rhombohedral MnV2Se4S2 (R3m, no. 160), for T = 300 K; r2SCAN+rVV10 (remark: metallic, and in good metals electrons carry most of the heat; the lattice part leaves out scattering by electrons, so may be too high); κ_lat: 21 W/m-K; isotopically pure lattice thermal conductivity: 22 W/m-K; lattice thermal conductivity at a grain size of 100 nm: 12 W/m-K; lattice thermal diffusivity (D_lat): 11 mm²/s; volumetric heat capacity at constant volume: 1.92 MJ/(m³ K); heat-capacity-weighted anharmonic linewidth (% of frequency): 0.82
tetragonal Sr4OF6 (P4_2/nmc, no. 137), for T = 300 K; DFT-r2SCAN; lattice thermal conductivity κ_L in the a direction: 5.3 W/m-K; b-axis lattice thermal conductivity: 5.3 W/m-K; lattice thermal conductivity κ_l in the c direction: 4.9 W/m-K
NiAsO4 (I41md), at 300 K; r2SCAN+U; κ_lat: 16 W/m-K; isotopically pure lattice thermal conductivity: 16 W/m-K; lattice thermal conductivity at a grain size of 100 nm: 10 W/m-K; lattice thermal diffusivity (D_lat): 5.1 mm²/s; volumetric heat capacity at constant volume: 3.12 MJ/(m³ K); heat-capacity-weighted anharmonic linewidth (% of frequency): 1.2
hexagonal La3CrWO6S3 (P6_3/m, no. 176), for T = 300 K; DFT-r2SCAN; lattice thermal conductivity κ_L in the a direction: 2.6 W/m-K; b-axis lattice thermal conductivity: 2.6 W/m-K; lattice thermal conductivity κ_l in the c direction: 5.1 W/m-K
CaLuO(BO3) (Pnma), at 300 K; DFT-r2SCAN; κ_lat: 2.9 W/m-K; isotopically pure lattice thermal conductivity: 3.0 W/m-K; lattice thermal conductivity at a grain size of 100 nm: 2.1 W/m-K; lattice thermal diffusivity (D_lat): 1.2 mm²/s; volumetric heat capacity at constant volume: 2.35 MJ/(m³ K); heat-capacity-weighted anharmonic linewidth (% of frequency): 3.4
ordered inverse spinel Mn2TiO4, for T = 300 K; r2SCAN+U; lattice thermal conductivity κ_L in the a direction: 7.0 W/m-K; b-axis lattice thermal conductivity: 7.0 W/m-K; lattice thermal conductivity κ_l in the c direction: 7.3 W/m-K
orthorhombic CoAsS (Pmn2_1, no. 31), for T = 600 K; DFT-r2SCAN; κ_lat: 18 W/m-K; isotopically pure lattice thermal conductivity: 18 W/m-K; lattice thermal conductivity at a grain size of 100 nm: 12 W/m-K; lattice thermal diffusivity (D_lat): 6.6 mm²/s; volumetric heat capacity at constant volume: 2.72 MJ/(m³ K); heat-capacity-weighted anharmonic linewidth (% of frequency): 0.55
hexagonal La2O3 (P-3m1, no. 164), for T = 300 K; DFT-r2SCAN; lattice thermal conductivity κ_L in the a direction: 3.9 W/m-K; b-axis lattice thermal conductivity: 3.9 W/m-K; lattice thermal conductivity κ_l in the c direction: 3.9 W/m-K
hexagonal GdInO3 (P6_3cm, no. 185), for T = 300 K; DFT-r2SCAN; κ_lat: 12 W/m-K; isotopically pure lattice thermal conductivity: 12 W/m-K; lattice thermal conductivity at a grain size of 100 nm: 5.6 W/m-K; lattice thermal diffusivity (D_lat): 5.2 mm²/s; volumetric heat capacity at constant volume: 2.35 MJ/(m³ K); heat-capacity-weighted anharmonic linewidth (% of frequency): 1.9
orthorhombic Fe3Al2Si4 (Cmcm, no. 63), for T = 600 K; DFT-r2SCAN; lattice thermal conductivity κ_L in the a direction: 4.9 W/m-K; b-axis lattice thermal conductivity: 3.5 W/m-K; lattice thermal conductivity κ_l in the c direction: 4.2 W/m-K
monoclinic BaNiAtO6 (C2, no. 5), for T = 300 K; r2SCAN+U; lattice thermal conductivity κ_L in the a direction: 5.1 W/m-K; b-axis lattice thermal conductivity: 4.6 W/m-K; lattice thermal conductivity κ_l in the c direction: 3.2 W/m-K
orthorhombic Sr3Al2P4 (Pnnm, no. 58), for T = 600 K; r2SCAN+rVV10; κ_lat: 2.2 W/m-K; isotopically pure lattice thermal conductivity: 2.2 W/m-K; lattice thermal conductivity at a grain size of 100 nm: 1.7 W/m-K; lattice thermal diffusivity (D_lat): 1.4 mm²/s; volumetric heat capacity at constant volume: 1.61 MJ/(m³ K); heat-capacity-weighted anharmonic linewidth (% of frequency): 3.0
orthorhombic CuScSnS4 (Imma, no. 74), for T = 600 K; DFT-r2SCAN; lattice thermal conductivity κ_L in the a direction: 2.3 W/m-K; b-axis lattice thermal conductivity: 2.3 W/m-K; lattice thermal conductivity κ_l in the c direction: 2.2 W/m-K
Ba2YAlS5 (Cmc21), at 600 K; r2SCAN+rVV10; lattice thermal conductivity κ_L in the a direction: 2.4 W/m-K; b-axis lattice thermal conductivity: 0.79 W/m-K; lattice thermal conductivity κ_l in the c direction: 1.1 W/m-K
monoclinic Cu2CdGeTe3S (Cm, no. 8), for T = 300 K; r2SCAN+rVV10; κ_lat: 3.9 W/m-K; isotopically pure lattice thermal conductivity: 3.9 W/m-K; lattice thermal conductivity at a grain size of 100 nm: 1.9 W/m-K; lattice thermal diffusivity (D_lat): 2.5 mm²/s; volumetric heat capacity at constant volume: 1.53 MJ/(m³ K); heat-capacity-weighted anharmonic linewidth (% of frequency): 2.0
orthorhombic Cu2GeS3 (Cmc2_1, no. 36), for T = 300 K; DFT-r2SCAN; lattice thermal conductivity κ_L in the a direction: 6.8 W/m-K; b-axis lattice thermal conductivity: 6.7 W/m-K; lattice thermal conductivity κ_l in the c direction: 7.0 W/m-K; vs experiment: Cu2GeS3 (high-temperature modification, F-43m): thermal conductivity = 1.2 W/(m K) (sample with excess S); Cu2GeS3 (high-temperature, F-43m): thermal conductivity = 1.2 W/(m K) (300 K)
tetragonal YBi2O4Cl (P4/mmm, no. 123), for T = 600 K; DFT-r2SCAN; lattice thermal conductivity κ_L in the a direction: 5.0 W/m-K; b-axis lattice thermal conductivity: 5.0 W/m-K; lattice thermal conductivity κ_l in the c direction: 0.72 W/m-K
O1-NiO2, for T = 600 K; r2SCAN+U+rVV10; κ_lat: 120 W/m-K; isotopically pure lattice thermal conductivity: 130 W/m-K; lattice thermal conductivity at a grain size of 100 nm: 66 W/m-K; lattice thermal diffusivity (D_lat): 31 mm²/s; volumetric heat capacity at constant volume: 3.81 MJ/(m³ K); heat-capacity-weighted anharmonic linewidth (% of frequency): 0.47
KSnPS4 (P21/c), at 300 K; DFT-r2SCAN; κ_lat: 0.44 W/m-K; isotopically pure lattice thermal conductivity: 0.44 W/m-K; lattice thermal conductivity at a grain size of 100 nm: 0.42 W/m-K; lattice thermal diffusivity (D_lat): 0.32 mm²/s; volumetric heat capacity at constant volume: 1.37 MJ/(m³ K); heat-capacity-weighted anharmonic linewidth (% of frequency): 8.0
Sr4BiO7 (P21), at 300 K; DFT-r2SCAN; lattice thermal conductivity κ_L in the a direction: 1.5 W/m-K; b-axis lattice thermal conductivity: 1.4 W/m-K; lattice thermal conductivity κ_l in the c direction: 1.6 W/m-K
monoclinic BaTa2O6 (C2/m, no. 12), for T = 300 K; DFT-r2SCAN; κ_lat: 4.8 W/m-K; isotopically pure lattice thermal conductivity: 4.8 W/m-K; lattice thermal conductivity at a grain size of 100 nm: 3.3 W/m-K; lattice thermal diffusivity (D_lat): 2.3 mm²/s; volumetric heat capacity at constant volume: 2.03 MJ/(m³ K); heat-capacity-weighted anharmonic linewidth (% of frequency): 2.3
tetragonal Ba3CaF8 (I4/mmm, no. 139), for T = 300 K; DFT-r2SCAN; lattice thermal conductivity κ_L in the a direction: 2.5 W/m-K; b-axis lattice thermal conductivity: 2.5 W/m-K; lattice thermal conductivity κ_l in the c direction: 2.3 W/m-K
rhombohedral Sr3MgPdO6 (R-3c, no. 167), for T = 300 K; DFT-r2SCAN; κ_lat: 5.3 W/m-K; isotopically pure lattice thermal conductivity: 5.4 W/m-K; lattice thermal conductivity at a grain size of 100 nm: 3.9 W/m-K; lattice thermal diffusivity (D_lat): 2.1 mm²/s; volumetric heat capacity at constant volume: 2.52 MJ/(m³ K); heat-capacity-weighted anharmonic linewidth (% of frequency): 1.9
triclinic Ca4TiN4 (P-1, no. 2), for T = 300 K; DFT-r2SCAN; lattice thermal conductivity κ_L in the a direction: 4.9 W/m-K; b-axis lattice thermal conductivity: 4.5 W/m-K; lattice thermal conductivity κ_l in the c direction: 4.3 W/m-K
NaSr4Sb3O12 (P21/c), at 600 K; DFT-r2SCAN; lattice thermal conductivity κ_L in the a direction: 1.5 W/m-K; b-axis lattice thermal conductivity: 1.5 W/m-K; lattice thermal conductivity κ_l in the c direction: 1.5 W/m-K
hexagonal K6Na3AlSb4 (P6_3/mmc, no. 194), for T = 300 K; r2SCAN+rVV10; lattice thermal conductivity κ_L in the a direction: 0.77 W/m-K; b-axis lattice thermal conductivity: 0.77 W/m-K; lattice thermal conductivity κ_l in the c direction: 0.78 W/m-K
CeCdAsO (P4/nmm), at 300 K; DFT-r2SCAN; lattice thermal conductivity κ_L in the a direction: 2.8 W/m-K; b-axis lattice thermal conductivity: 2.8 W/m-K; lattice thermal conductivity κ_l in the c direction: 1.4 W/m-K
rhombohedral Ca3WO6 (R-3, no. 148), for T = 600 K; DFT-r2SCAN; κ_lat: 3.4 W/m-K; isotopically pure lattice thermal conductivity: 3.4 W/m-K; lattice thermal conductivity at a grain size of 100 nm: 2.6 W/m-K; lattice thermal diffusivity (D_lat): 1.2 mm²/s; volumetric heat capacity at constant volume: 2.78 MJ/(m³ K); heat-capacity-weighted anharmonic linewidth (% of frequency): 4.1
tetragonal CuCrSbO6 (P4_2nm, no. 102), for T = 600 K; r2SCAN+U; κ_lat: 6.6 W/m-K; isotopically pure lattice thermal conductivity: 6.6 W/m-K; lattice thermal conductivity at a grain size of 100 nm: 5.1 W/m-K; lattice thermal diffusivity (D_lat): 1.8 mm²/s; volumetric heat capacity at constant volume: 3.71 MJ/(m³ K); heat-capacity-weighted anharmonic linewidth (% of frequency): 2.9
SrMg2N2 (P-3m1), at 600 K; DFT-r2SCAN; κ_lat: 5.1 W/m-K; isotopically pure lattice thermal conductivity: 5.1 W/m-K; lattice thermal conductivity at a grain size of 100 nm: 3.7 W/m-K; lattice thermal diffusivity (D_lat): 1.8 mm²/s; volumetric heat capacity at constant volume: 2.73 MJ/(m³ K); heat-capacity-weighted anharmonic linewidth (% of frequency): 3.8
rhombohedral YBiFe2O6 (R3, no. 146), for T = 300 K; r2SCAN+U; κ_lat: 3.8 W/m-K; isotopically pure lattice thermal conductivity: 3.8 W/m-K; lattice thermal conductivity at a grain size of 100 nm: 2.5 W/m-K; lattice thermal diffusivity (D_lat): 1.4 mm²/s; volumetric heat capacity at constant volume: 2.80 MJ/(m³ K); heat-capacity-weighted anharmonic linewidth (% of frequency): 3.8
monoclinic MgZn2(AsO4)2 (P2_1/c, no. 14), for T = 600 K; DFT-r2SCAN; lattice thermal conductivity κ_L in the a direction: 1.6 W/m-K; b-axis lattice thermal conductivity: 1.1 W/m-K; lattice thermal conductivity κ_l in the c direction: 1.3 W/m-K